Within r2SCAN, an O atom (bonded to 2 Ga and 1 Zn; 3.89 Å from the defect) at an O vacancy (charge +2; the missing O was bonded to 2 Ga and 1 Zn; nearest metals Zn at 2.6 Å, Zn at 3.0 Å, Ga at 3.1 Å, Ga at 3.2 Å and Ga at 3.6 Å) in amorphous Ga-Zn oxide (Ga:Zn = 2:1) (remark: such values missed their lab check; a learned potential made the glass) is found to have a quadrupole coupling C_Q of ¹⁷O of 5.73 MHz and a field-gradient asymmetry η of 0.24.

An O atom (bonded to 1 In, 1 Ga and 1 Zn; 2.86 Å from the defect) at an O vacancy holding one H (charge -1; as H on metal; the missing O was bonded to 1 In, 1 Ga and 2 Zn; nearest metals In at 2.0 Å, Zn at 2.0 Å, Zn at 2.1 Å, Ga at 2.2 Å and Zn at 3.4 Å) in In-Ga-Zn oxide (amorphous, 1:1:2 metal atomic ratio) was studied in HSE06 on r²SCAN geometries (remark: such values missed their lab check; a learned potential made the glass; metals trap two of the electrons, and in HSE06 such forms are almost never as stable as charge +1), where its quadrupole coupling C_Q of ¹⁷O equals 5.42 MHz.